Simulation summary

compound	space group	system	theory	result
Ca₂PCl	#156	-	PET-MAD-S 1.6 (machine-learned potential)	elastic stiffness constant C44 2.09 GPa; ν_H 0.388
TiPdGe	#129	-	r²SCAN	ρ_calc 7.879 g cm⁻³; mean NN distance 2.590 Å; lattice parameter a 3.780 Å; unit cell dimension c 6.694 Å; mean Ti-site bond distance (CN = 12) 2.761 Å
In₃AsSb₂	#119	under biaxial strain of +1.5% in the (100) plane, other dimensions fixed	PBEsol	mean NN distance 2.768 Å; smallest first-neighbour distance of arsenic 2.705 Å; distance from arsenic to the furthest atom in its first coordination sphere 2.717 Å
ZnSnN₂	#160	-	PBEsol	lowest Γ-point phonon frequency excluding acoustic modes (imaginary reported as negative) 91.42 cm^-1
PbPd₂O₃	#65	-	PET-OMat-S (machine-learned potential)	cell volume per atom 15.1 Å^3/atom
ordered In₀.₅Al₁.₅O₃	#8	-	SevenNet-0 (machine-learned potential)	cell volume per atom 10.9 Å^3/atom
SnCl₂	-	sheet	PBE	average two-dimensional elastic modulus E_2D 16.26 N/m
Sr₂Y₂CP₂	#187	+3% uniaxial strain parallel to [11̄00]	PBEsol	lattice parameter a 4.209 Å; unit cell dimension c 12.35 Å; ρ_calc 3.833 g cm⁻³; mean NN distance 2.720 Å; smallest first-neighbour distance of yttrium 2.394 Å; distance from yttrium to the furthest atom in its first coordination sphere 2.942 Å